Calculations on polar o-ZrO2 co-doped on the cation sublattice with Sc (3.12%) and V (3.12%) (relaxed lattice parameters and positions (zero stress), one Zr30ScVO64 SQS, no configurational averaging) with HSE06 hybrid DFT (remark: not checked against measurements) yield a K_VRH of 188 GPa and an arithmetic mean of the Voigt and Reuss shear moduli of 96 GPa.